Simulation summary

GGA-PBEsol run on HfWCu [P4/nmm, tetragonal] finished: mean atomic volume = 16 Å³ per atom